First-principles data

h-boron nitride (#194), B$_{N}$, spin state with total moment 1 μB for defect charge -1 and 0 μB for defect charge -2 by hybrid DFT (HSE06) → (-/2-) defect level above the top of the valence band 4.64 eV, (-/2-) defect level below the bottom of the conduction band 0.90 eV
Al$_7$BN$_8$ (#8), Sr$_{B}$, atomically ordered alloy by DD-RSH-CAM (remark: a charge may not be stable; this method missed its lab check) → (+/0) defect level above the top of the valence band 1.22 eV, (+/0) defect level below the bottom of the conduction band 4.68 eV, (0/-) defect level above the top of the valence band 1.26 eV, (0/-) defect level below the bottom of the conduction band 4.63 eV
zinc-blende GeSi (F-43m), Ta on Si's site by r2SCAN with HSE06 band edges (remark: spin-orbit coupling matters here, and is left out; less sure for a partly filled d or f shell) → (0/-) defect level above the top of the valence band 0.67 eV, (0/-) defect level below the bottom of the conduction band 0.43 eV
indium gallium zinc oxide (#10), F$_{i}$–Hf$_{In}$ complex, cation-ordered structure, In site coordinated by 6 O, average distance 2.19 Å, total magnetic moment 1 μB for q = +1 and 0 μB for q = 0, metastable configuration for q = +1 by DD-r2SCAN → (+/0) defect level above the top of the valence band 0.96 eV, (+/0) defect level below the bottom of the conduction band 3.13 eV
alpha-quartz silicon(IV) oxide, F$_{i}$, total magnetization (μB): 0 for q = +1, 1 for q = 0, metastable minimum for q = +1 by DFT (r2SCAN) (remark: the same atoms are lower as another defect; one charge would lose its carrier to a band; this method missed its lab check) → (+/0) defect level above the top of the valence band -0.34 eV, (+/0) defect level below the bottom of the conduction band 6.95 eV
ferroelectric lithium metatantalate, Pd$_{i}$ by r2SCAN with HSE06 band edges (remark: a lower state may be missing; less sure for a partly filled d or f shell; a charge may not be stable; the host's gap is unsure; the guest may have taken a host atom's site) → (3+/2+) defect level above the top of the valence band 2.44 eV, (3+/2+) defect level below the bottom of the conduction band 3.00 eV, (2+/+) defect level above the top of the valence band 3.43 eV, (2+/+) defect level below the bottom of the conduction band 2.00 eV, (+/0) defect level above the top of the valence band 3.61 eV, (+/0) defect level below the bottom of the conduction band 1.82 eV
stibnite diantimony trisulfide (#62), P$_{i}$ by r2SCAN+rVV10 with HSE06 band edges (remark: a lower state may be missing; a charge may not be stable) → (-/3-) defect level above the top of the valence band 1.65 eV, (-/3-) defect level below the bottom of the conduction band 0.18 eV
rhombohedral lanthanum aluminium oxide, C$_{i}$ by hybrid DFT (HSE06) (remark: r2SCAN misplaces the host's 4f levels; a lower state may be missing; the host's gap may be too narrow; this method missed its lab check) → (-/2-) defect level above the top of the valence band 4.04 eV, (-/2-) defect level below the bottom of the conduction band 1.44 eV
gallium monoarsenide, Rh$_{i}$, spin state with total moment 2 μB for defect charge +1 and 1 μB for defect charge 0 by DFT (r2SCAN) (remark: this method missed its lab check) → (+/0) defect level above the top of the valence band 0.59 eV, (+/0) defect level below the bottom of the conduction band 0.37 eV
Al8SbAs7 (F-43m), interstitial Cr, an ordered alloy by r2SCAN with HSE06 band edges (remark: a lower state may be missing; less sure for a partly filled d or f shell; a charge may not be stable) → (2+/+) defect level above the top of the valence band 0.07 eV, (2+/+) defect level below the bottom of the conduction band 1.58 eV
C (Fd-3m), Na on C's site, net spin 1 μB at charge -2 and 0 μB at charge -3 by HISS (remark: an unsure charge correction; this method missed its lab check) → (2-/3-) defect level above the top of the valence band 5.28 eV, (2-/3-) defect level below the bottom of the conduction band 0.74 eV
zircon-type ZrSiO$_4$, C$_{i}$ by DD-RSH-CAM (remark: a lower state may be missing; this method missed its lab check) → (4+/2+) defect level above the top of the valence band 3.54 eV, (4+/2+) defect level below the bottom of the conduction band 4.46 eV, (2+/0) defect level above the top of the valence band 4.35 eV, (2+/0) defect level below the bottom of the conduction band 3.64 eV, (0/-) defect level above the top of the valence band 5.15 eV, (0/-) defect level below the bottom of the conduction band 2.85 eV
ceria (CeO2) (Fm-3m), interstitial Fe by hybrid DFT (HSE06) (remark: a lower state may be missing; less sure for a partly filled d or f shell; r2SCAN misplaces the host's 4f levels; the host's gap may be too narrow; this method missed its lab check) → (3+/2+) defect level above the top of the valence band 1.68 eV, (3+/2+) defect level below the bottom of the conduction band 1.95 eV, (2+/+) defect level above the top of the valence band 2.49 eV, (2+/+) defect level below the bottom of the conduction band 1.14 eV
ordered Ga$_{0.5}$Al$_{0.5}$Sb (#115), Mg$_{i}$, atomically ordered alloy by DD-RSH-CAM (remark: a lower state may be missing; the guest may have taken a host atom's site; spin-orbit coupling matters here, and is left out; this method missed its lab check) → (2+/0) defect level above the top of the valence band 0.52 eV, (2+/0) defect level below the bottom of the conduction band 0.64 eV
baddeleyite (zirconium(IV) oxide), Se$_{O}$, 3-coordinate O site, mean O–Zr bond length 2.09 Å, spin-only moments 1 μB (charge +3) and 0 μB (charge +2) by hybrid DFT (HSE06) (remark: it has rearranged away from the named sites; one charge is never the lowest (negative U)) → (3+/2+) defect level above the top of the valence band 1.38 eV, (3+/2+) defect level below the bottom of the conduction band 3.91 eV
ordered Mg$_{0.25}$Zn$_{0.75}$Se (#215), B$_{Mg}$, atomically ordered alloy by HSE06 + a hydrogenic model with r2SCAN's band mass (remark: the host's gap may be too narrow; this method missed its lab check) → (+/0) defect level above the top of the valence band 2.61 eV, (+/0) defect level below the bottom of the conduction band 0.03 eV
elemental silicon, O$_{i}$–Au$_{Si}$ complex, spin state with total moment 1 μB for defect charge 0 and 0 μB for defect charge -1 by DFT (r2SCAN) (remark: this method missed its lab check) → (0/-) defect level above the top of the valence band 0.54 eV, (0/-) defect level below the bottom of the conduction band 0.24 eV
3R-moly disulfide, K$_{Mo}$ by r2SCAN+rVV10 with HSE06 band edges (remark: a charge may not be stable; an unsure finite-size correction) → (2-/3-) defect level above the top of the valence band 1.31 eV, (2-/3-) defect level below the bottom of the conduction band 0.11 eV
hexagonal lanthanum sesquioxide, Cd$_{La}$ by r2SCAN with HSE06 band edges (remark: r2SCAN misplaces the host's 4f levels; the host's gap may be too narrow; this method missed its lab check) → (-/3-) defect level above the top of the valence band 4.29 eV, (-/3-) defect level below the bottom of the conduction band 1.00 eV
zinc monoselenide, Ge$_{Zn}$, spin state with total moment 1 μB for defect charge +1 and 0 μB for defect charge 0 by HISS (remark: this method missed its lab check) → (+/0) defect level above the top of the valence band 1.53 eV, (+/0) defect level below the bottom of the conduction band 1.34 eV
hafnon (hafnium(IV) silicate), Pt$_{Si}$ by r2SCAN with HSE06 band edges (remark: spin-orbit coupling matters here, and is left out; less sure for a partly filled d or f shell; an unsure finite-size correction; the host's gap may be too narrow) → (2-/4-) defect level above the top of the valence band 5.02 eV, (2-/4-) defect level below the bottom of the conduction band 2.23 eV
cuprite (red copper oxide), H$_{i}$, total magnetization (μB): 1 for q = 0, 0 for q = -1, metastable minimum for q = -1 by hybrid DFT (HSE06) → (0/-) defect level above the top of the valence band 1.68 eV, (0/-) defect level below the bottom of the conduction band 0.35 eV
In_Si in free-standing monolayer WSi$_2$N$_4$ by rev-vdW-DF2 (remark: an unsure charge correction; such values missed their lab check) → (-/2-) defect level above the top of the valence band 2.31 eV, (-/2-) defect level below the bottom of the conduction band -0.23 eV, position of the -1/-2 defect transition level relative to E$_{vac}$ -3.04 eV
4H-SiC (P63mc), Ge on Si's site next to a vacancy of C, on the hexagonal site of Si and the quasi-cubic site of C, net spin 0 μB at charge 0 and 1 μB at charge -1, in a metastable form at charge -1 by DD-r2SCAN → (0/-) defect level above the top of the valence band 2.76 eV, (0/-) defect level below the bottom of the conduction band 0.75 eV
Zn4SeS3 (P-43m), interstitial N, an ordered alloy by G₀W₀@r2SCAN + r2SCAN relaxation energies (remark: a lower state may be missing; the host's gap may be too narrow; not converged with the cell's size; not checked against measurements) → (0/-) defect level above the top of the valence band 2.40 eV
ordered Ga$_{0.75}$Al$_{0.25}$P (#215), Pd$_{Ga}$, atomically ordered alloy by G₀W₀@r2SCAN + r2SCAN relaxation energies (remark: less sure for a partly filled d or f shell; a charge may not be stable; not converged with the cell's size; not checked against measurements) → (2-/3-) defect level above the top of the valence band 2.37 eV
MgO (Fm-3m), Cu on Mg's site, net spin 2 μB at charge +1 and 1 μB at charge 0 by DD-r2SCAN → (+/0) defect level above the top of the valence band 2.20 eV, (+/0) defect level below the bottom of the conduction band 6.43 eV
ordered In$_{0.25}$Al$_{0.75}$P (#215), Au$_{Al}$, atomically ordered alloy by r2SCAN with HSE06 band edges (remark: spin-orbit coupling matters here, and is left out; less sure for a partly filled d or f shell; the host's gap may be too narrow) → (+/0) defect level above the top of the valence band 0.43 eV, (+/0) defect level below the bottom of the conduction band 1.98 eV, (0/-) defect level above the top of the valence band 1.03 eV, (0/-) defect level below the bottom of the conduction band 1.37 eV, (-/2-) defect level above the top of the valence band 1.54 eV, (-/2-) defect level below the bottom of the conduction band 0.87 eV
ordered Hf$_{0.5}$Zr$_{0.5}$O$_2$ (#7), Ge$_{Hf}$, spin state with total moment 0 μB for defect charge 0 and 1 μB for defect charge -1 by DFT (r2SCAN) (remark: one charge is never the lowest (negative U); this method missed its lab check) → (0/-) defect level above the top of the valence band 3.33 eV, (0/-) defect level below the bottom of the conduction band 1.14 eV
tetragonal rutile tin(IV) oxide, Ag$_{Sn}$, spin state with total moment 1 μB for defect charge 0 and 2 μB for defect charge -1 by hybrid DFT (HSE06) → (0/-) defect level above the top of the valence band 1.42 eV, (0/-) defect level below the bottom of the conduction band 1.44 eV
ordered Sc$_{0.125}$Al$_{0.875}$N (#8), Pd$_{i}$, atomically ordered alloy by r2SCAN with HSE06 band edges (remark: a lower state may be missing; less sure for a partly filled d or f shell; an unsure finite-size correction; the host's gap may be too narrow) → (2+/+) defect level above the top of the valence band 1.30 eV, (2+/+) defect level below the bottom of the conduction band 4.05 eV
adatom of Al on the S face of free-standing Janus 2H-MoSSe monolayer by hybrid DFT (HSE06) (remark: depends on the cell's size; such values missed their lab check) → (+/0) defect level above the top of the valence band 1.60 eV, (+/0) defect level below the bottom of the conduction band 0.51 eV, position of the +1/0 defect transition level relative to E$_{vac}$ -4.47 eV, (0/-) defect level above the top of the valence band 2.30 eV, (0/-) defect level below the bottom of the conduction band -0.19 eV, position of the 0/-1 defect transition level relative to E$_{vac}$ -3.77 eV